Calculated properties

zinc telluride (ZnTe), interstitial Mo by r2SCAN+rVV10 → nearest-neighbour distance dNN of Mo (neighbour: Zn), charge +3 2.84 Å, nearest-neighbour distance dNN of Mo (neighbour: Zn), charge +1 2.66 Å, nearest-neighbour distance dNN of Mo (neighbour: Zn), charge 0 2.66 Å